DFT results

Y3RhIn2Al3 (P-62m), (10-10) surface, 12.3 Å film / PBEsol / computed band gap 0.00 eV
Hf9Ta2NbO3 (P-3m1) / PBEsol / computed band gap 0.00 eV
aluminum niobate (AlNbO4) (C2/c), (010)-oriented surface, 15.1 Å film / HSE06 / computed band gap 4.28 eV
Ag4Zn5Al (P4/mmm), (110) surface, 7.9 Å film / HISS / computed band gap 0.00 eV